Simulation summary

With HSE06, we obtain for interstitial H in C in Fd-3m a d_min(H–C), q = +1 of 1.15 Å, a d_min(H–C), q = 0 of 1.12 Å and a d_min(H–C), q = -1 of 1.16 Å.